Computed values

At the HSE06 without dispersion (on r2SCAN+rVV10's structures) level, InTe₃ (P3̄m1, no. 164) (scheme: MBD-FI, parts: layers) shows an E_exf (HSE06, no dispersion) of 0.4 meV Å⁻².
At the r²SCAN level, a Tl₂Ca₂O₅(130) slab (Cmc2₁, no. 36) shows an ionization energy of 4.85 eV.